DFT results

Task: estimate the PBEsol on r²SCAN+rVV10 geometries result for a substrate-free HfO₂ film 6 cation layers thick, cut parallel to the (1̄11) plane of the monoclinic P21/c crystal (bare, doped with 1 Ta for Hf and 1 N for O per 44 Å² cell, dopants in the outermost cation layer) (remark: the same calculation in r2SCAN+rVV10 missed its lab check).
Answer: segregation energy from the film's middle (negative if favorable) -0.427 eV per Ta